Task: estimate the r2SCAN meta-GGA result for CoNi3Pd4 (C2/m).
Answer: Fermi-level DOS projected onto Co 3d orbitals (per eV per Co atom) 1.10, Fermi-level DOS projected onto Ni 3d orbitals (per eV per Ni atom) 1.28 and Fermi-level DOS projected onto Pd 4d orbitals (per eV per Pd atom) 0.64

Task: estimate the r2SCAN meta-GGA result for HfVGa (P4/nmm).
Answer: V/N 16.9 Å3/atom

Task: estimate the r²SCAN+rVV10 result for Sr5Br8Cl2 (P4/n).
Answer: E(VB) − E(VB−1) 0.00 eV

Q: What does r²SCAN+U give for EuNiGe3 (I4mm)?
A: The mean atomic spin moment of europium including its induced spin density is 6.97 μB.

Task: estimate the r2SCAN meta-GGA result for Na4PaU3S8 (R-3m).
Answer: shortest Pa–S distance 2.78 angstrom, shortest U–S distance 2.81 angstrom and shortest Na–S distance 2.91 angstrom

Q: What does r²SCAN+rVV10 give for RbFeSe2 (C2/c)?
A: The DOS effective mass m_d* of the conduction band is 4.6 m_e, the electron effective density of states (Nc) at 300 K is 2.5e+20 per cm³, the energy of the next same-spin conduction band above the lowest conduction band is 0.03 eV, the effective mass (holes) is 1.1 m_e, the hole DOS effective mass is 1.7 m_e and the N_v at 300 K is 5.8e+19 per cm³.

Task: estimate the r2SCAN meta-GGA result for Ca3Sn2N2 (I4/mmm).
Answer: N(E_F) with SOC 0.28 per eV per atom

Q: What does r²SCAN+U give for Sr2ScWO6 (P-1)?
A: The DOS effective mass m_d* of the conduction band is 1.9 m_e, the electron effective density of states (Nc) at 300 K is 6.5e+19 per cm³, the energy of the next same-spin conduction band above the lowest conduction band is 0.08 eV, the effective mass (holes) is 5.5 m_e, the hole DOS effective mass is 11 m_e and the N_v at 300 K is 9.2e+20 per cm³.

Task: estimate the r2SCAN meta-GGA result for FrGd2F7 (Cmmm).
Answer: average partial charge on francium by Bader partitioning 0.95 e, average partial charge on gadolinium by Bader partitioning 2.35 e and average partial charge on fluorine by Bader partitioning -0.81 e

Q: What does r²SCAN + spin-orbit coupling give for CoPd3 (P6_3/mmc)?
A: The μ_orb of Co (spins ∥ c) is 0.084 μB, the μ_orb of Pd (spins ∥ c) is 0.034 μB, the μ_orb of Co (spins ∥ [120]) is 0.084 μB and the μ_orb of Pd (spins ∥ [120]) is 0.030 μB.

Q: What does r2SCAN meta-GGA give for NaLa(SeO4)2 (P-1)?
A: The unsigned quadrupole coupling constant (QCC) of La is 56.2 MHz and the highest-frequency La NQR line is 11.3 MHz.

Q: What does r²SCAN+rVV10 give for Cs3Pd2Br7 (I4/mmm)?
A: The ab-plane hole mass is 0.17 m_e and the c-axis hole effective mass is 19 m_e.